First-principles data

[optB88-vdW] Li1 Mg1 Sb1 (space group P4/nmm): bulk modulus K = 39 GPa